## Ca2HfZrSb4 (P2/m, No. 10), neutral V(Ca) (site 1 of 2), 32-site supercell, all Δμ = 0 relative to the elemental phases
PET-OMat-S (machine-learned potential) results
E_f: 2.81 eV